InGaZnO4 (IGZO) (P2/m, #10), Va_O-Va_Zn, Ga and Zn ordered in rows, charge +1, spin 1/2, on the O site with 2 Ga and 2 Zn at a mean 1.99 Å, about C1 symmetry, nucleus: In with 6 O at 2.12 to 2.23 Å, 2.22 Å from the atom with the most spin by r2SCAN on HSE06 geometries (remark: the isotropic part lacks core polarization) -> isotropic ¹¹⁵In hyperfine coupling a -213 MHz, axial ¹¹⁵In hyperfine coupling b (A∥ = a + 2b) 1.89 MHz
bixbyite indium oxide (Ia-3, #206), Mg_In-Va_O, charge +2, spin 1/2, on the In site with 6 O at a mean 2.19 Å, about C1 symmetry, nucleus: In with 6 O at 2.11 to 2.27 Å, 2.27 Å from the atom with the most spin by HSE (remark: the isotropic part lacks core polarization) -> isotropic ¹¹⁵In hyperfine coupling a -61.6 MHz, axial ¹¹⁵In hyperfine coupling b (A∥ = a + 2b) -1.86 MHz
c-silicon, Al_Si-In_Si, charge -1, spin 1/2, about C3v symmetry, nucleus: In with 3 Si at 2.52 Å and 1 Al at 2.71 Å, part of the defect, 2.71 Å from the atom with the most spin by HSE (remark: the isotropic part lacks core polarization) -> isotropic ¹¹⁵In hyperfine coupling a 59.2 MHz, axial ¹¹⁵In hyperfine coupling b (A∥ = a + 2b) 144 MHz
zinc-blende indium phosphide, Va_In-Va_P, charge +1, spin 1/2, about Cs symmetry, nucleus: In with 4 P at 2.53 to 2.58 Å, 2.55 Å from the atom with the most spin, mean of 2 alike by HSE (remark: the isotropic part lacks core polarization) -> isotropic ¹¹⁵In hyperfine coupling a -111 MHz, axial ¹¹⁵In hyperfine coupling b (A∥ = a + 2b) 4.16 MHz
wurtzite ZnO (P63mc), In on Zn's site next to a vacancy of Zn, charge 0, spin 1/2, about C1 symmetry, nucleus: In with 4 O at 1.98 to 2.16 Å, part of the defect, 4.56 Å from the atom with the most spin by HSE (remark: the isotropic part lacks core polarization) -> isotropic ¹¹⁵In hyperfine coupling a -3.48 MHz, axial ¹¹⁵In hyperfine coupling b (A∥ = a + 2b) 0.14 MHz